DFT results

Ra2UHfO6 in Fm-3m, no. 225
functional: r2SCAN+U
nearest neighbours (Hf–O): 2.10 Å
nearest neighbours (U–O): 2.26 Å
nearest neighbours (Ra–O): 3.08 Å

CoV2O6·2H2O in Pnma
functional: r2SCAN+U
nearest neighbours (O–H): 0.97 Å
nearest neighbours (V–O): 1.63 Å
nearest neighbours (Co–O): 2.04 Å

Sr4RhPt in C2/c, no. 15
functional: r2SCAN
nearest neighbours (Sr–Rh): 3.03 Å
nearest neighbours (Sr–Pt): 3.08 Å

LaMg5Rh2 in Immm, no. 71
functional: r2SCAN
nearest neighbours (Mg–Rh): 2.65 Å
nearest neighbours (La–Rh): 3.05 Å